DFT results

1. amorphous GaZnO_x (Ga/Zn = 2/1), Ga atom (bonded to 4 O; 3.54 Å from the defect) at interstitial H (charge -1; as H on metal; nearest metals Ga at 1.5 Å, Ga at 3.3 Å, Zn at 3.3 Å, Ga at 3.3 Å and Ga at 3.4 Å): LAK on r2SCAN geometries (remark: such values missed their lab check; a learned potential made the glass; usually not the lowest form at this charge; includes a lasting rearrangement of the glass) quadrupole coupling C_Q of ⁷¹Ga 10.7 MHz
2. amorphous Ga-Zn oxide (Ga:Zn = 5:1), Ga atom (bonded to 5 O; 3.90 Å from the defect) at interstitial H (charge +1; as a hydroxyl; nearest metals Ga at 2.4 Å, Ga at 2.5 Å, Ga at 2.9 Å, Ga at 3.1 Å and Zn at 3.3 Å): r²SCAN (remark: such values missed their lab check; a learned potential made the glass; the sign means little, as η is near 1) quadrupole coupling C_Q of ⁷¹Ga 20.0 MHz, field-gradient asymmetry η 0.98
3. amorphous Ga2O3, Ga atom (bonded to 4 O at 1.83 to 1.88 Å), defect-free, quenched sample 8: HSE06 on r2SCAN geometries (remark: such values missed their lab check; a learned potential made the glass) quadrupole coupling C_Q of ⁷¹Ga -13.9 MHz
4. amorphous InGaO_x (In/Ga = 1/5), Ga atom (bonded to 4 O at 1.81 to 1.88 Å), defect-free, melt-quenched sample 3: HSE06 on r2SCAN geometries (remark: such values missed their lab check; a learned potential made the glass; the sign means little, as η is near 1) quadrupole coupling C_Q of ⁷¹Ga -16.1 MHz